Relaxed structures from a DFT study of chd adsorbed on Ru(0001) precovered with 1.3 hfac per nm²

They can include metastable forms and reference structures, such as a clean host or a free molecule. Learned potentials proposed many of the starting structures, and made any amorphous part.

A slab (C16F12H10O4Ru100), relaxed in rev-vdW-DF2 with the first 50 atoms held:
142
Lattice="13.5531 0 0 -6.7765 11.7373 0 0 0 25" pbc="T T F"
Ru 0 1.565 6
Ru 2.711 1.565 6
Ru 5.421 1.565 6
Ru 8.132 1.565 6
Ru 10.842 1.565 6
Ru -1.355 3.912 6
Ru 1.355 3.912 6
Ru 4.066 3.912 6
Ru 6.777 3.912 6
Ru 9.487 3.912 6
Ru -2.711 6.26 6
Ru 0 6.26 6
Ru 2.711 6.26 6
Ru 5.421 6.26 6
Ru 8.132 6.26 6
Ru -4.066 8.607 6
Ru -1.355 8.607 6
Ru 1.355 8.607 6
Ru 4.066 8.607 6
Ru 6.776 8.607 6
Ru -5.421 10.955 6
Ru -2.711 10.955 6
Ru 0 10.955 6
Ru 2.711 10.955 6
Ru 5.421 10.955 6
Ru 1.355 0.782 8.138
Ru 4.066 0.782 8.138
Ru 6.777 0.782 8.138
Ru 9.487 0.782 8.138
Ru 12.198 0.782 8.138
Ru 0 3.13 8.138
Ru 2.711 3.13 8.138
Ru 5.421 3.13 8.138
Ru 8.132 3.13 8.138
Ru 10.843 3.13 8.138
Ru -1.355 5.477 8.138
Ru 1.355 5.477 8.138
Ru 4.066 5.477 8.138
Ru 6.777 5.477 8.138
Ru 9.487 5.477 8.138
Ru -2.711 7.825 8.138
Ru 0 7.825 8.138
Ru 2.711 7.825 8.138
Ru 5.421 7.825 8.138
Ru 8.132 7.825 8.138
Ru -4.066 10.172 8.138
Ru -1.355 10.172 8.138
Ru 1.355 10.172 8.138
Ru 4.066 10.172 8.138
Ru 6.777 10.172 8.138
Ru -2.71 6.261 10.248
Ru 2.726 10.946 10.245
Ru 0.003 1.573 10.274
Ru 2.714 1.564 10.274
Ru 5.415 1.569 10.288
Ru 8.126 1.568 10.291
Ru 10.836 1.569 10.293
Ru -1.365 3.915 10.273
Ru 1.362 3.905 10.28
Ru 4.068 3.912 10.287
Ru 6.777 3.901 10.286
Ru 9.492 3.909 10.269
Ru 0.008 6.242 10.282
Ru 8.122 6.243 10.276
Ru 2.713 6.272 10.302
Ru 5.406 6.252 10.291
Ru -4.07 8.618 10.262
Ru -1.349 8.616 10.261
Ru 1.356 8.589 10.257
Ru 4.059 8.603 10.276
Ru 6.776 8.607 10.279
Ru -5.409 10.951 10.254
Ru -2.709 10.951 10.275
Ru -0.011 10.968 10.255
Ru 5.428 10.953 10.267
Ru 9.477 0.733 12.316
Ru 4.072 0.784 12.345
Ru 6.774 0.798 12.333
Ru 12.19 0.76 12.308
Ru -0.045 3.139 12.339
Ru 2.72 3.144 12.325
Ru 5.427 3.131 12.342
Ru 4.067 5.44 12.349
Ru 1.377 5.463 12.335
Ru 6.744 5.469 12.331
Ru -2.737 7.824 12.297
Ru -0.06 7.845 12.334
Ru 5.443 7.786 12.33
Ru 8.149 7.789 12.316
Ru 1.337 10.199 12.299
Ru 6.823 10.171 12.337
Ru 1.366 0.805 12.373
Ru 8.153 3.098 12.377
Ru -1.35 5.513 12.402
Ru 9.466 5.532 12.391
Ru -4.09 10.113 12.366
Ru -1.311 10.118 12.375
Ru 4.07 10.158 12.364
Ru 10.86 3.048 12.458
Ru 2.712 7.82 12.502
O -1.272 3.279 14.11
O 9.447 3.316 14.082
O -0.376 9.065 14.081
H 3.765 0.638 14.329
C 9.555 4.682 14.337
C 0.93 9.595 14.289
O 3.99 9.792 14.348
C -1.373 4.644 14.361
C -2.674 5.293 14.448
C 7.362 10.343 14.437
C 0.439 0.044 14.456
C 1.909 8.48 14.489
C 3.335 8.628 14.516
C -4.788 9.85 14.451
C 1.564 0.932 14.552
H 12.992 0.457 14.676
H -4.748 8.78 14.718
H 1.318 1.954 14.858
H 6.57 9.767 14.932
H -2.663 6.247 14.978
H 1.513 7.606 15.019
F 5.421 7.557 14.988
C 2.902 0.417 15.05
F 0.925 4.841 15.066
F 7.282 4.821 15.117
F -0.115 11.564 15.179
C -0.376 5.074 15.431
C 8.573 5.119 15.423
C 4.119 7.691 15.428
H -2.843 10.267 15.366
C 0.856 10.626 15.412
C -3.87 10.661 15.371
F 3.603 6.447 15.525
F 2.013 11.289 15.6
F -0.47 6.39 15.729
F 8.632 6.458 15.652
H 3.218 1.009 15.928
H -4.257 10.538 16.404
F -0.572 4.38 16.577
F 8.846 4.5 16.596
F 0.531 10.035 16.596
F 4.2 8.198 16.678

A slab (C16F12H10O4Ru100), relaxed in rev-vdW-DF2 with the first 50 atoms held:
142
Lattice="13.5531 0 0 -6.7765 11.7373 0 0 0 25" pbc="T T F"
Ru 0 1.565 6
Ru 2.711 1.565 6
Ru 5.421 1.565 6
Ru 8.132 1.565 6
Ru 10.842 1.565 6
Ru -1.355 3.912 6
Ru 1.355 3.912 6
Ru 4.066 3.912 6
Ru 6.777 3.912 6
Ru 9.487 3.912 6
Ru -2.711 6.26 6
Ru 0 6.26 6
Ru 2.711 6.26 6
Ru 5.421 6.26 6
Ru 8.132 6.26 6
Ru -4.066 8.607 6
Ru -1.355 8.607 6
Ru 1.355 8.607 6
Ru 4.066 8.607 6
Ru 6.776 8.607 6
Ru -5.421 10.955 6
Ru -2.711 10.955 6
Ru 0 10.955 6
Ru 2.711 10.955 6
Ru 5.421 10.955 6
Ru 1.355 0.782 8.138
Ru 4.066 0.782 8.138
Ru 6.777 0.782 8.138
Ru 9.487 0.782 8.138
Ru 12.198 0.782 8.138
Ru 0 3.13 8.138
Ru 2.711 3.13 8.138
Ru 5.421 3.13 8.138
Ru 8.132 3.13 8.138
Ru 10.843 3.13 8.138
Ru -1.355 5.477 8.138
Ru 1.355 5.477 8.138
Ru 4.066 5.477 8.138
Ru 6.777 5.477 8.138
Ru 9.487 5.477 8.138
Ru -2.711 7.825 8.138
Ru 0 7.825 8.138
Ru 2.711 7.825 8.138
Ru 5.421 7.825 8.138
Ru 8.132 7.825 8.138
Ru -4.066 10.172 8.138
Ru -1.355 10.172 8.138
Ru 1.355 10.172 8.138
Ru 4.066 10.172 8.138
Ru 6.777 10.172 8.138
Ru -0.005 1.555 10.278
Ru 2.713 1.572 10.261
Ru 5.416 1.559 10.25
Ru 8.124 1.569 10.264
Ru 10.841 1.554 10.263
Ru -1.341 3.913 10.273
Ru 1.362 3.91 10.29
Ru 4.067 3.916 10.281
Ru 6.776 3.908 10.268
Ru 9.481 3.921 10.299
Ru -2.696 6.266 10.268
Ru 0.007 6.261 10.261
Ru 2.713 6.262 10.284
Ru 5.429 6.258 10.279
Ru 8.127 6.256 10.286
Ru -4.064 8.604 10.272
Ru -1.35 8.621 10.252
Ru 1.364 8.601 10.275
Ru 4.075 8.608 10.291
Ru 6.772 8.612 10.288
Ru -5.421 10.945 10.277
Ru -2.714 10.952 10.254
Ru 0.009 10.954 10.263
Ru 2.72 10.953 10.271
Ru 5.427 10.952 10.273
Ru 1.385 0.741 12.341
Ru 4.057 0.758 12.308
Ru 9.445 0.801 12.33
Ru 2.738 3.136 12.327
Ru 10.884 3.083 12.297
Ru 4.037 5.49 12.33
Ru 9.574 5.501 12.339
Ru 2.75 7.843 12.338
Ru 5.433 7.81 12.335
Ru 8.112 7.842 12.332
Ru 6.781 10.129 12.333
Ru -4.046 10.158 12.326
Ru -1.368 10.214 12.319
Ru 1.369 10.151 12.324
Ru 4.064 10.153 12.33
Ru 6.743 0.738 12.394
Ru 12.179 0.746 12.428
Ru 0.061 3.053 12.435
Ru 5.367 3.117 12.396
Ru 8.193 3.154 12.432
Ru -1.339 5.437 12.407
Ru 1.353 5.469 12.357
Ru 6.818 5.46 12.361
Ru -2.711 7.877 12.387
Ru 0.028 7.896 12.398
O 8.69 1.845 14.086
O 7.275 4.275 14.083
O -2.732 5.646 14.095
O 0.08 5.68 14.062
H 1.732 0.482 14.158
C 7.455 1.25 14.34
C 6.139 3.515 14.337
C -2.639 7.017 14.339
C -0.017 7.035 14.346
C 11.861 1.946 14.405
C 6.246 2.064 14.427
C -1.332 7.659 14.444
C -0.629 2.93 14.536
C 12.152 0.549 14.602
H 10.829 2.291 14.593
C 0.734 2.523 14.56
C 1.077 1.088 14.903
H 1.451 3.275 14.905
H -0.896 3.934 14.868
H 4.524 11.664 14.901
H 5.425 1.58 14.962
H -1.338 8.613 14.973
F 4.869 5.414 15.099
F 8.629 7.136 15.082
F 2.266 7.199 15.102
H 6.916 10.893 15.217
F 1.831 11.095 15.233
C -0.113 0.224 15.328
C 5.259 4.149 15.411
C -3.64 7.455 15.405
C 7.587 0.224 15.456
C 0.963 7.398 15.458
F 4.125 3.426 15.631
F -3.602 8.794 15.626
F -0.326 11.241 15.63
H 1.838 1.11 15.706
F 0.844 8.679 15.854
H 13.26 0.39 16.41
F 0.744 6.611 16.545
F 7.854 0.836 16.64
F 5.918 4.227 16.59
F -3.378 6.845 16.587

A slab (C16F12H10O4Ru100), relaxed in rev-vdW-DF2 with the first 50 atoms held:
142
Lattice="13.5531 0 0 -6.7765 11.7373 0 0 0 25" pbc="T T F"
Ru 0 1.565 6
Ru 2.711 1.565 6
Ru 5.421 1.565 6
Ru 8.132 1.565 6
Ru 10.842 1.565 6
Ru -1.355 3.912 6
Ru 1.355 3.912 6
Ru 4.066 3.912 6
Ru 6.777 3.912 6
Ru 9.487 3.912 6
Ru -2.711 6.26 6
Ru 0 6.26 6
Ru 2.711 6.26 6
Ru 5.421 6.26 6
Ru 8.132 6.26 6
Ru -4.066 8.607 6
Ru -1.355 8.607 6
Ru 1.355 8.607 6
Ru 4.066 8.607 6
Ru 6.776 8.607 6
Ru -5.421 10.955 6
Ru -2.711 10.955 6
Ru 0 10.955 6
Ru 2.711 10.955 6
Ru 5.421 10.955 6
Ru 1.355 0.782 8.138
Ru 4.066 0.782 8.138
Ru 6.777 0.782 8.138
Ru 9.487 0.782 8.138
Ru 12.198 0.782 8.138
Ru 0 3.13 8.138
Ru 2.711 3.13 8.138
Ru 5.421 3.13 8.138
Ru 8.132 3.13 8.138
Ru 10.843 3.13 8.138
Ru -1.355 5.477 8.138
Ru 1.355 5.477 8.138
Ru 4.066 5.477 8.138
Ru 6.777 5.477 8.138
Ru 9.487 5.477 8.138
Ru -2.711 7.825 8.138
Ru 0 7.825 8.138
Ru 2.711 7.825 8.138
Ru 5.421 7.825 8.138
Ru 8.132 7.825 8.138
Ru -4.066 10.172 8.138
Ru -1.355 10.172 8.138
Ru 1.355 10.172 8.138
Ru 4.066 10.172 8.138
Ru 6.777 10.172 8.138
Ru 8.132 1.567 10.247
Ru 0.017 6.249 10.244
Ru 10.85 1.544 10.279
Ru 0.001 1.578 10.3
Ru 2.697 1.562 10.286
Ru 5.415 1.557 10.276
Ru -1.355 3.895 10.253
Ru 1.345 3.907 10.274
Ru 4.064 3.898 10.276
Ru 6.766 3.921 10.267
Ru 9.483 3.92 10.252
Ru -2.725 6.271 10.255
Ru 2.72 6.256 10.282
Ru 5.432 6.263 10.277
Ru 8.126 6.264 10.278
Ru -4.067 8.612 10.28
Ru -1.364 8.609 10.287
Ru 1.359 8.61 10.284
Ru 4.081 8.61 10.287
Ru 6.791 8.6 10.261
Ru -2.711 10.946 10.285
Ru 5.422 10.947 10.278
Ru -5.42 10.954 10.28
Ru 0.003 10.95 10.268
Ru 2.698 10.955 10.274
Ru 1.355 0.74 12.341
Ru 4.038 0.781 12.327
Ru 12.216 0.768 12.334
Ru 2.727 3.081 12.328
Ru 5.431 3.099 12.32
Ru 8.114 3.113 12.296
Ru 10.777 3.152 12.326
Ru -1.379 5.503 12.294
Ru 4.059 5.466 12.332
Ru -2.722 7.837 12.328
Ru -0.003 7.778 12.312
Ru 2.702 7.799 12.307
Ru -4.064 10.172 12.335
Ru 4.023 10.169 12.348
Ru 6.781 10.202 12.317
Ru 6.754 0.838 12.397
Ru 9.493 0.82 12.401
Ru 6.739 5.431 12.448
Ru 9.537 5.424 12.357
Ru 1.345 5.47 12.368
Ru 5.432 7.85 12.4
Ru 8.148 7.851 12.357
Ru -1.335 10.14 12.372
Ru -0.003 3.122 12.5
Ru 1.367 10.083 12.461
O 10.45 4.373 14.076
O -0.048 10.35 14.081
O 2.781 10.327 14.107
H 3.639 5.403 14.153
C -1.794 4.899 14.282
C 0.053 11.715 14.339
C 8.15 0.598 14.443
O 1.258 5.09 14.353
C 6.807 7.307 14.353
C 2.68 11.693 14.357
C -0.82 3.779 14.48
C 0.607 3.922 14.514
C 5.882 5.016 14.539
C 7.018 5.882 14.546
H 7.7 7.966 14.493
C 5.504 7.892 14.568
H 6.058 3.986 14.864
H 7.994 5.535 14.896
C 4.515 5.57 14.89
H 5.501 8.949 14.86
H 8.158 1.551 14.976
F 2.687 2.846 15.005
H -1.224 2.905 15.004
F 4.557 0.115 15.122
F 11.745 0.139 15.092
F -2.855 6.846 15.196
H 3.494 7.454 15.248
C 4.512 7.036 15.325
C 5.849 0.402 15.43
C 10.443 0.381 15.439
C 1.383 2.988 15.435
C -1.861 5.927 15.409
F 0.861 1.749 15.54
F -0.714 6.613 15.575
F 5.912 1.74 15.679
F 10.351 1.698 15.735
H 4.089 4.932 15.685
H 4.782 7.076 16.4
F -2.151 5.329 16.599
F 3.449 11.427 16.584
F -0.655 11.506 16.594
F 1.462 3.505 16.684

A slab (C16F12H10O4Ru100), relaxed in rev-vdW-DF2 with the first 50 atoms held:
142
Lattice="13.5531 0 0 -6.7765 11.7373 0 0 0 25" pbc="T T F"
Ru 0 1.565 6
Ru 2.711 1.565 6
Ru 5.421 1.565 6
Ru 8.132 1.565 6
Ru 10.842 1.565 6
Ru -1.355 3.912 6
Ru 1.355 3.912 6
Ru 4.066 3.912 6
Ru 6.777 3.912 6
Ru 9.487 3.912 6
Ru -2.711 6.26 6
Ru 0 6.26 6
Ru 2.711 6.26 6
Ru 5.421 6.26 6
Ru 8.132 6.26 6
Ru -4.066 8.607 6
Ru -1.355 8.607 6
Ru 1.355 8.607 6
Ru 4.066 8.607 6
Ru 6.776 8.607 6
Ru -5.421 10.955 6
Ru -2.711 10.955 6
Ru 0 10.955 6
Ru 2.711 10.955 6
Ru 5.421 10.955 6
Ru 1.355 0.782 8.138
Ru 4.066 0.782 8.138
Ru 6.777 0.782 8.138
Ru 9.487 0.782 8.138
Ru 12.198 0.782 8.138
Ru 0 3.13 8.138
Ru 2.711 3.13 8.138
Ru 5.421 3.13 8.138
Ru 8.132 3.13 8.138
Ru 10.843 3.13 8.138
Ru -1.355 5.477 8.138
Ru 1.355 5.477 8.138
Ru 4.066 5.477 8.138
Ru 6.777 5.477 8.138
Ru 9.487 5.477 8.138
Ru -2.711 7.825 8.138
Ru 0 7.825 8.138
Ru 2.711 7.825 8.138
Ru 5.421 7.825 8.138
Ru 8.132 7.825 8.138
Ru -4.066 10.172 8.138
Ru -1.355 10.172 8.138
Ru 1.355 10.172 8.138
Ru 4.066 10.172 8.138
Ru 6.777 10.172 8.138
Ru 4.072 8.605 10.248
Ru -2.712 10.973 10.244
Ru 0.008 1.562 10.297
Ru 2.7 1.558 10.269
Ru 5.423 1.575 10.274
Ru 8.139 1.561 10.282
Ru 10.835 1.572 10.274
Ru -1.356 3.914 10.283
Ru 1.34 3.904 10.286
Ru 4.061 3.917 10.275
Ru 6.782 3.919 10.267
Ru 9.488 3.919 10.271
Ru -2.713 6.249 10.28
Ru -0.005 6.268 10.282
Ru 2.698 6.263 10.279
Ru 5.419 6.252 10.255
Ru 8.126 6.254 10.284
Ru -4.061 8.593 10.258
Ru -1.354 8.603 10.287
Ru 1.356 8.616 10.271
Ru 6.781 8.606 10.252
Ru 2.705 10.943 10.27
Ru -5.436 10.963 10.252
Ru 0 10.953 10.291
Ru 5.407 10.971 10.279
Ru 9.481 0.732 12.346
Ru 6.754 0.783 12.316
Ru 12.191 0.806 12.333
Ru -0.034 3.148 12.34
Ru 5.413 3.149 12.333
Ru 10.87 3.137 12.328
Ru 2.675 3.158 12.324
Ru -1.356 5.48 12.34
Ru 1.347 5.453 12.327
Ru 4.042 5.497 12.331
Ru 9.522 5.506 12.327
Ru -2.696 7.8 12.328
Ru 5.406 7.81 12.296
Ru -4.05 10.138 12.3
Ru 6.768 10.104 12.327
Ru -1.404 10.19 12.313
Ru 4.043 0.784 12.361
Ru 8.157 3.121 12.426
Ru 6.784 5.501 12.4
Ru 2.755 7.78 12.398
Ru -0.02 7.857 12.374
Ru 8.117 7.88 12.368
Ru 4.106 10.156 12.402
Ru 1.342 0.778 12.499
Ru 1.29 10.227 12.463
H 9.062 3.42 13.93
O 0.813 8.868 14.077
O 7.65 9.198 14.073
O 2.204 11.335 14.109
O 3.662 0.874 14.348
C 2.048 8.275 14.341
C -4.796 10.071 14.285
C 6.91 2.572 14.375
C 5.585 4.676 14.414
C 3.242 9.111 14.446
C 3.338 10.563 14.358
C 2.324 0.899 14.509
C 5.622 3.234 14.461
C -5.286 11.472 14.479
H 6.901 1.498 14.635
H 4.614 5.16 14.617
C 6.793 5.447 14.573
C 8.147 3.306 14.765
H 4.779 2.67 14.863
H 6.647 6.48 14.914
F 2.433 3.239 15.003
H 4.07 8.642 14.981
H -6.247 11.556 14.999
F 11.42 0.715 15.094
F 1.047 6.229 15.124
H 8.869 5.309 15.188
F -3.629 8.187 15.204
C 7.932 4.73 15.277
C 1.903 2.036 15.431
H 8.761 2.687 15.441
C 1.921 7.221 15.439
C -3.945 9.501 15.418
C 4.197 11.205 15.441
F 0.569 2.205 15.533
F -2.787 10.165 15.6
F 3.115 6.628 15.715
F 5.288 10.465 15.746
H 7.698 4.675 16.36
F 1.478 7.778 16.59
F -4.622 9.539 16.601
F 3.483 11.368 16.583
F 2.388 1.845 16.68
